{"formula": "GaAl2BBi4", "sg": "P3m1", "xc": "revPBE", "calculated band gap [eV]": 0.00}
{"formula": "Al₄Te₂SeS", "sg": "P3m1", "xc": "PBE+D3(BJ)", "remark": "without LO-TO splitting", "ω_max(Γ) [cm⁻¹]": 456}
{"formula": "tin selenide SnSe₂", "case": "isolated sheet, strained -1.5% along both in-plane axes", "xc": "MACE-MPA-0 (machine-learned potential)", "energy relative to the unstrained structure [meV atom⁻¹]": 4.545, "average in-plane stress σ2D (+ tensile, − compressive) [N/m]": -1.162}
{"formula": "Ag3Au", "sg": "P4/mmm", "xc": "r2SCAN", "remark": "doubtful", "mean Fermi velocity ⟨vF⟩ [10⁵ m/s]": 12.13}